Computed values

tetragonal Ag₂Hf₅Ta (P4̄m2, No. 115), +1.2% uniaxial strain parallel to [001]; HSE06; average DOS within approximately ±0.2 eV of the Fermi level 0.679 states/eV per atom; E(ε) − E(0) 1.924 meV per atom; stress along the uniaxial loading direction (positive for tension) 2.512 GPa
hexagonal Ni₃ScSi₂ (P6/mmm, No. 191), lattice fixed to that of YNi₃Si₂; BEEF-vdW; average DOS within approximately ±0.2 eV of the Fermi level 0.791 states/eV per atom; largest on-site spin moment 0.000 μ_B
CaAu3Ni2 (P6/mmm), on the lattice of BaAu3Ni2; r2SCAN (remark: doubtful: the cells may be in different spin or electronic states, so their differences needn't come from the stated change); average DOS within approximately ±0.2 eV of the Fermi level 0.564 states/eV per atom
tetragonal Ag₅Co₄Nb (P4/mmm, No. 123); PBEsol; average DOS within approximately ±0.2 eV of the Fermi level 1.103 states/eV per atom; spin polarization near the Fermi level -65.48 %; largest on-site spin moment 1.773 μ_B
BaMgAu (P-62m), +3% uniaxial strain along [11-20]; TM (remark: doubtful: the cells may differ in a second way, such as a distortion that only some of them made, so their differences needn't come from the stated change); average DOS within approximately ±0.2 eV of the Fermi level 0.753 states/eV per atom
orthorhombic Nb₃V₂W₃ (Immm, No. 71); SOGGA; average DOS within approximately ±0.2 eV of the Fermi level 0.866 states/eV per atom
monoclinic CrIr₂Mn (P2/m, No. 10); optB88-vdW; average DOS within approximately ±0.2 eV of the Fermi level 0.822 states/eV per atom
Ba3Si2Ge2 (Immm); LDA; average DOS within approximately ±0.2 eV of the Fermi level 0.574 states/eV per atom
rhombohedral GaIn₃P₄ (R3̄m, No. 166), pressure: 6 GPa; TASK (remark: doubtful); average DOS within approximately ±0.2 eV of the Fermi level 0.402 states/eV per atom
cubic AlO₆RuSr₂ (Fm3̄m, No. 225), -1% (001) biaxial strain; LDA (remark: not the ground state); average DOS within approximately ±0.2 eV of the Fermi level 0.537 states/eV per atom; spin polarization near the Fermi level -3.31 %; largest on-site spin moment 0.816 μ_B
tetragonal Co₄Mo₂NbTa (P4̄m2, No. 115); OFR2; average DOS within approximately ±0.2 eV of the Fermi level 1.337 states/eV per atom
tetragonal FeSi₂V₂ (P4/mbm, No. 127); r2SCAN+rVV10; average DOS within approximately ±0.2 eV of the Fermi level 0.785 states/eV per atom; spin polarization near the Fermi level 17.38 %; largest on-site spin moment 2.246 μ_B